DFT results

Calculations on the reaction MoO2Cl2 → MoO2Cl* + Cl* at a full inhibitor layer of bis(dimethylamino)dimethylsilane (bound by SiMe2(NMe2)2 + H* → SiC4H12N* + C2H7N; 1.7 per nm²) on OH-terminated amorphous HfO2 (6.7 OH nm⁻²) (10 Pa gas pressure, 1.19 nm² cell) with transition-state theory on r2SCAN+rVV10 (remark: not checked against measurements; from a constrained structure, not a true saddle; in the adsorbed product the ligand only bridges to the surface; no saddle was found; one patch of a glass that a learned potential made; the product can fall back, so it assumes a further step that takes 1 s; with estimated vibrations) yield a log10 of the site-normalised net rate (s⁻¹) at 250 °C, parallel reactions not considered of -1.2, a log10 of the site-normalised net rate (s⁻¹) at 400 °C, parallel reactions not considered of -2.5 and a log10 of the site-normalised net rate (s⁻¹) at 550 °C, parallel reactions not considered of -4.5.